DFT results

DFT-r2SCAN predicts that a (110) slab of Li4NH (I41/a) (film thickness 6.8 Å) has a conduction band minimum below the vacuum level of 1.31 eV.

DFT-PBEsol predicts that the (11-20) surface of GaAlNP (P3m1) (8.7 Å film) has a conduction band minimum below the vacuum level of 4.30 eV.

DFT-PBEsol gives a neutral vacancy on the lithium sublattice in ferroelectric TaLiO3 (40-atom supercell) an avg. 1NN radial relaxation around the defect (+ outward, − inward) of 0.106 Å and a maximum host-atom displacement of 0.135 Å.

DFT-PBE gives ZrSiC2 (P63mc) an elastic constant C13 of 114.9 GPa, an elastic constant C33 of 245.5 GPa and an elastic constant C44 of 21.66 GPa.

DFT-PBEsol gives InAlGa2PAs3 (Pm) a density of 4.778 g/cm³, a mean NN distance of 2.434 Å, a lattice parameter along the a axis of 5.704 Å, a length of lattice vector b of 4.037 Å, a unit cell dimension c of 8.105 Å and an angle between the a and c axes of the conventional cell of 90.04 deg.

DFT-PBE gives a neutral magnesium-on-silicon antisite defect in HfMg2SiO6 (R3) (40-atom supercell) (remark: doubtful: a missing or small moment may come from starting with too little spin, or none) a total spin moment per cell of 0.000 Bohr magnetons and a maximum local spin moment of 0.000 Bohr magnetons.

In the lab, ZnTe (F-43m) shows a surface energy of 0.56 J/m² ((110) face, fracture energy, fracture experiments). MACE-MPA-0 (machine-learned potential) gives a (10-10) slab of zinc telluride (ZnTe) (P6422) (film thickness 6.2 Å) a surface energy of 0.25 J/m2.

HSE06@PBE gives a (11-20) slab of AlInPSb (R3m) (film thickness 8.6 Å) a conduction band minimum below the vacuum level of 3.68 eV.

DFT-PBE gives a neutral tin-on-silicon antisite defect in ordered Sn0.5Si0.5O2 (P-421m) (24-atom supercell) an avg. 1NN radial relaxation around the defect (+ outward, − inward) of 0.176 Å and a maximum host-atom displacement of 0.229 Å.

GFN1-xTB (tight binding) predicts that silicon-site boron (site 3 of 3) in Si3C (Imm2) (substitution level 1/24) has a mean density of states in a window of roughly ±0.4 eV centred on EF of 0.169 states/eV per atom.

HSE06@PBE gives HPbOBr (Pnma) a theoretical Eg^dir of 4.095 eV.

DFT-PBEsol gives indium-site zinc in aluminum indium oxide (AlInO3) (R3c) (substitution level 1/8) (remark: doubtful: the moment doesn't fit the electron count, so bands are partly filled on this k-mesh) a total spin moment per cell of 0.539 Bohr magnetons and a maximum local spin moment of 0.049 Bohr magnetons.

Stillinger-Weber (force field) predicts that Zn3Hg2S4Se (Imm2) has a Voigt–Reuss–Hill shear modulus of 22.84 GPa, a Hill-averaged Young's modulus of 62.19 GPa, a νH of 0.361, a polycrystalline longitudinal sound velocity of 4.201 km/s, a shear sound speed (polycrystalline) of 1.956 km/s and a Debye temperature (elastic) of 232.7 K.

r²SCAN+rVV10 gives a neutral niobium-on-zirconium antisite defect (site 2 of 2) in zirconium niobium carbide (Zr3NbC4) (R-3m) (32-atom simulation cell, with respect to the elemental phases) (remark: doubtful: it includes the strain energy of another functional's geometry) an energy of formation of 0.62 eV.

DFT-PBE predicts that Si substituting for Ga in InGaAlP3 (P3m1) (1 in 4) (remark: doubtful) has a theoretical largest energy gap near the Fermi level of 0.620 eV.

HSE06@PBE predicts that S substituting for Se (site 3 of 4) in W3MoSe8 (Pmm2) (1 in 16) has a theoretical largest energy gap near the Fermi level of 1.271 eV and a theoretical energy gap between occupied and unoccupied states of 1.271 eV.

DFT-PBEsol gives the (010) surface of In2AlP2As (Cm) (10.3 Å film) a surface energy of 0.70 J/m2.

DFT-PBE predicts that ZnZr4GeC2 (P-6m2) has a mean density of states in a window of roughly ±0.4 eV centred on EF of 0.501 states/eV per atom.

DFT-PBE gives a (11-20) slab of gallium aluminum antimonide (Ga2AlSb3) (P3m1) (film thickness 4.4 Å) an ionization energy of 4.92 eV.

SevenNet-l3i5 (machine-learned potential) predicts that yttrium cobalt nickel boride (YCo2Ni2B) (C222) has a mean atomic volume of 12.4 A^3/atom.

DFT (LDA) gives Cs4HgCdTe2 (R-3m) (under -2% of biaxial strain in the (0001) plane ({111} on the underlying cubic axes)) a theoretical largest energy gap near the Fermi level of 1.553 eV and a theoretical energy gap between occupied and unoccupied states of 1.553 eV.

PET-MAD-S 1.6 (machine-learned potential) gives titanium tantalum silicide (TiTaSi2) (Immm) a bulk elastic modulus of 150 GPa.

DFT-PBEsol predicts that selenium-site chlorine in manganese selenide (MnSe) (R-3m) (substitution level 1/14) (remark: doubtful) has a total spin moment per cell of 0.003 Bohr magnetons and a maximum local spin moment of 4.051 Bohr magnetons.

DFT-PBE gives a (100) slab of SnZr2SiO8 (I-4m2) (film thickness 10.2 Å) a surface energy of 0.56 J/m2.